Simulation summary

| formula | symmetry | functional | calculated VBM–CBM gap [eV] |
|---|---|---|---|
| Al₂Co₄GeSi₃ | Cm | GGA-PBEsol | 0.0 |